Calculated properties

## cubic Dy2O3, holes
HSE06 results
Seebeck coefficient (1e+18 cm⁻³ doping, 300 K): 763 μV K⁻¹
Seebeck coefficient (1e+19 cm⁻³ doping, 300 K): 565 μV K⁻¹
Seebeck coefficient (1e+20 cm⁻³ doping, 300 K): 366 μV K⁻¹
Seebeck coefficient (1e+21 cm⁻³ doping, 300 K): 165 μV K⁻¹

## Na3AuS2 in R-3c
r2SCAN results
u_rms of Na along c at 298 K: 0.144 Å
Na RMS displacement ⊥ c at 298 K: 0.145 Å
u_rms of Au along c at 298 K: 0.102 Å
Au RMS displacement ⊥ c at 298 K: 0.128 Å
u_rms of S along c at 298 K: 0.103 Å
S RMS displacement ⊥ c at 298 K: 0.135 Å

## half-Heusler TiIrAs
r²SCAN + spin-orbit coupling results
remark: The undoped crystal's own electrons and holes change the coefficient by 10 μV/K or more up to 10¹⁸ per cm³ at 900 K, and the second set's often at heavier doping and lower temperature too. Those values hang on the gap, and on giving electrons and holes the same relaxation time. r2SCAN usually makes a gap too narrow. HSE06 gives these bands a gap of 1.42 eV
Seebeck coefficient at zero doping and T = 600 K: -187 μV K⁻¹
Seebeck coefficient at zero doping and T = 900 K: -90 μV K⁻¹

## orthorhombic AuAlTe2 in Pccm, conduction-band electrons
r²SCAN + spin-orbit coupling results
Seebeck coefficient (1e+18 cm⁻³ doping, 300 K): -355 μV K⁻¹
Seebeck coefficient (1e+19 cm⁻³ doping, 300 K): -171 μV K⁻¹
Seebeck coefficient (1e+20 cm⁻³ doping, 300 K): -52 μV K⁻¹

## trigonal Li3NdSb2 in P-3m1
r²SCAN + spin-orbit coupling results
remark: The undoped crystal's own electrons and holes change the coefficient by 10 μV/K or more up to 10¹⁹ per cm³ at 300 K, up to 10²⁰ at 600 K and up to 10²⁰ at 900 K, and the second set's often at heavier doping and lower temperature too. Those values, of which some even have their sign reversed, hang on the overlap, and on giving electrons and holes the same relaxation time. r2SCAN can close a real gap. In the DFT code and without spin-orbit coupling, HSE06 gives these bands a gap of 0.07 eV
intrinsic a-axis thermopower at 300 K: -85 μV K⁻¹
intrinsic a-axis thermopower at 600 K: -88 μV K⁻¹
intrinsic a-axis thermopower at 900 K: -80 μV K⁻¹
Seebeck coefficient along c at zero doping and T = 300 K: 16 μV K⁻¹
Seebeck coefficient along c at zero doping and T = 600 K: 34 μV K⁻¹
Seebeck coefficient along c at zero doping and T = 900 K: 49 μV K⁻¹

## Mg2ZnN2 in C2/m
r2SCAN results
Δa/a (%) per 1% ΔV/V: 0.61
percent change in lattice parameter b per 1% change in volume: -0.03
percent change in lattice parameter c per 1% change in volume: 0.59

## cubic Sr6ZrO8 in Fm-3m, holes
HSE06 + spin-orbit coupling results
maximum S²σ/τ at 300 K: 36 ×10¹⁰ W/(m K² s)
maximum S²σ/τ at 600 K: 46 ×10¹⁰ W/(m K² s)
maximum S²σ/τ at 900 K: 49 ×10¹⁰ W/(m K² s)

## Ag6AlF12 in R-3
r2SCAN results
magnetization M: 0.16 μB/atom

## monoclinic La2CoPtO6 in P21/c
r²SCAN+U and HSE06 results
wavenumber ν̃ of the most intense IR line: 538 cm^-1
intensity of the strongest IR band: 1077 km/mol
sum of IR intensities: 7323 km/mol
max. polar LO freq.: 647 cm^-1

## BaSiO3 in P212121, Ba 3d5/2 core level
HSE06 results
core-level binding energy referenced to the VBM: 773.30 eV

## triclinic LiSrAl3N4 in P-1, holes
r²SCAN + spin-orbit coupling results
maximum S²σ/τ at 300 K: 7.9 ×10¹⁰ W/(m K² s)
maximum S²σ/τ at 600 K: 14 ×10¹⁰ W/(m K² s)
maximum S²σ/τ at 900 K: 18 ×10¹⁰ W/(m K² s)

## rhombohedral ordered Sn0.75Ge0.25Te in R3m
r²SCAN+rVV10 results
coefficient of thermal expansion (CTE) in the a direction at 300 K: 22.0 10⁻⁶/K
thermal expansion coefficient along the b axis at 300 K: 22.0 10⁻⁶/K
linear thermal expansion coefficient along the c axis at 300 K: -1.3 10⁻⁶/K

## hexagonal CaPd5 in P6/mmm
r2SCAN results
plasma frequency along the a axis: 4.6 eV
plasma frequency ωp along c: 5.7 eV

## triclinic La2B4O9 in P-1, for T = 300 K
r2SCAN results
lattice contribution to the thermal conductivity along a within one grain of size 100 nm: 3.9 W/(m K)
phonon thermal conductivity in the b direction inside one 100 nm grain: 3.2 W/(m K)
intragrain lattice thermal conductivity along c for a grain size of 100 nm: 3.5 W/(m K)

## monoclinic BaIn2O4 in P21/c, holes
HSE06 results
Seebeck coefficient (1e+18 cm⁻³ doping, 600 K): 686 μV K⁻¹
Seebeck coefficient (1e+19 cm⁻³ doping, 600 K): 488 μV K⁻¹
Seebeck coefficient (1e+20 cm⁻³ doping, 600 K): 288 μV K⁻¹
Seebeck coefficient (1e+21 cm⁻³ doping, 600 K): 76 μV K⁻¹

## Ag2Sc2GeO6 in C2/m
r2SCAN results
√⟨u_a²⟩ of Ge at 298 K: 0.062 Å
root-mean-square displacement of germanium atoms along b at 298 K: 0.063 Å
u_rms of Ge along c at 298 K: 0.085 Å
√⟨u_a²⟩ of O at 298 K: 0.080 Å
root-mean-square displacement of oxygen atoms along b at 298 K: 0.079 Å
u_rms of O along c at 298 K: 0.092 Å

## trigonal SrRu2O6 in P-31m
r2SCAN results
per-axis rms displacement of Sr atoms from equilibrium at 298 K: 0.091 Å
per-axis rms displacement of Ru atoms from equilibrium at 298 K: 0.071 Å
per-axis rms displacement of O atoms from equilibrium at 298 K: 0.093 Å

## orthorhombic ordered Ba1.5Sr0.5Sn in Ibam
r2SCAN results
√⟨u_a²⟩ of Ba at 298 K: 0.174 Å
root-mean-square displacement of barium atoms along b at 298 K: 0.133 Å
u_rms of Ba along c at 298 K: 0.171 Å
√⟨u_a²⟩ of Sr at 298 K: 0.125 Å
root-mean-square displacement of strontium atoms along b at 298 K: 0.136 Å
u_rms of Sr along c at 298 K: 0.118 Å

## monoclinic Ca4LaO(BO3)3 in Cm
r2SCAN results
46 component of the elastic stiffness tensor in Voigt notation: 6.3 GPa

## monoclinic Ba2Nb2O7 in C2/m, holes
HSE06 + spin-orbit coupling results
Seebeck coefficient (1e+18 cm⁻³ doping, 600 K): 764 μV K⁻¹
Seebeck coefficient (1e+19 cm⁻³ doping, 600 K): 566 μV K⁻¹
Seebeck coefficient (1e+20 cm⁻³ doping, 600 K): 368 μV K⁻¹
Seebeck coefficient (1e+21 cm⁻³ doping, 600 K): 175 μV K⁻¹

## tetragonal Cu2HgSiSe4 in I-42m
HSE06 + spin-orbit coupling results
intrinsic carrier conc. (T = 600 K): 2.9e+15 per cm³
intrinsic carrier conc. (T = 900 K): 1.2e+17 per cm³

## Li2O2 in C2/m
r2SCAN results
most intense Raman peak: 879 cm^-1
integrated intensity of the strongest Raman line as a percentage of the total: 77
absolute Raman scattering efficiency of the strongest line: 540 ×10⁻⁹ per cm per sr
total Raman scattering efficiency S: 690 ×10⁻⁹ per cm per sr
Tr(ε∞)/3: 2.68

## FeScF6 in R-3
r²SCAN+U results
frequency of the highest phonon mode: 677 cm^-1
highest Γ-point LO phonon wavenumber: 677 cm^-1
DOS-weighted average phonon frequency ωav: 287 cm^-1
Debye temperature from the mean lattice vibrational frequency: 551 K
largest phonon DOS gap: 85 cm^-1
zero-point energy (ZPE): 53.5 meV/atom

## tetragonal Hf3Se2 in I4/mmm
r²SCAN+rVV10 results
D(EF) with spin-orbit interaction: 0.30 per eV per atom